DFT results

In$_4$AgCuSb$_2$Se$_4$ [C222, orthorhombic] / DFT-PBEsol / E$_{mix}$ (ref. CuIn$_2$SbSe$_2$ and AgIn$_2$SbSe$_2$, both I$\bar{4}$m2) -3.476 meV atom⁻¹